{"compound": "CaGd2O4", "space_group": "Pnma", "method": "r2SCAN meta-GGA", "G [GPa]": 56, "elastic modulus [GPa]": 141}
{"compound": "SrNiIn4(100) surface", "space_group": "#63", "system": "spin-unpolarized", "method": "GGA-PBEsol", "WF [eV]": 3.83}
{"compound": "chalcopyrite CuGaSe2", "space_group": "I-42d", "method": "r²SCAN+rVV10", "bulk elastic modulus [GPa]": 73, "experiment": "bulk modulus = 71 GPa (chalcopyrite)"}
{"compound": "Fe2TiAl", "space_group": "#225", "method": "r2SCAN meta-GGA", "total magnetic moment per atom [Bohr magnetons per atom]": 0.29, "experiment": "Fe2TiAl (phase not stated): saturation moment per atom = 0.0275 μB (4.2 K)"}